Calculated properties

Formula	Method	Remark	ΔE_rxn (species adsorbed separately) [eV]
elementary step COH* → CO* + H* on the Si-terminated ZrSi2(021) surface, axes c < a < b	optB88-vdW//rev-vdW-DF2	not checked against measurements	-0.93
surface reaction SiHN(CH2CH(CH3)(O))(CH3)2(ads) → SiN(CH2CH(CH3)(O))(CH3)2(ads) + H(ads) on Ni(111)	r2SCAN+rVV10//rev-vdW-DF2	not checked against measurements	-0.26
H2O* + I* → HI* + OH* on Al-terminated D0₂₃-ZrAl3(110)	optB88-vdW//rev-vdW-DF2	not checked against measurements	0.46
the reaction Al(N(CH3)2)F* → Al(N(CH3)2)* + F* on Al-terminated NiAl(100)	optB88-vdW//rev-vdW-DF2	this method puts whole depositions too far uphill	0.02